DFT results

Formula & System & Functional & Remark & Result \\
\hline
O vacancy with added S near the amorphous La2O3/amorphous SiO2 interface & 1.8 Å into the a-La2O3 from interface 1 & r2SCAN & one site in one model; the defect moves or rebonds away from this site; a lower structure may be missing; includes a wider rearrangement of the stack; its depth differs with its charge; not checked against measurements & passivation reaction energy (negative if exothermic) exchanging atoms with orthorhombic S8, Fermi level at mid-gap of amorphous La2O3 -1.67 eV; passivation reaction energy ΔE (reactant H2S, product H2, negative if exothermic), EF at amorphous La2O3 midgap -1.39 eV \\
arsenic-vacancy–sulfur complex near the interface of Al2O3-capped cation-terminated In0.5Ga0.5As(001) & 2.0 Å inside In0.5Ga0.5As from interface 1, the cation-terminated top In0.5Ga0.5As (001) surface capped by Al2O3 & r2SCAN & one site in one model; includes a wider rearrangement of the stack; not checked against measurements & passivation reaction energy (negative if exothermic) exchanging atoms with orthorhombic S8 (Fermi level at mid-gap of In0.5Ga0.5As) -2.35 eV; passivation reaction energy (negative if exothermic) from H2S, releasing H2 (Fermi level at mid-gap of In0.5Ga0.5As) -2.07 eV \\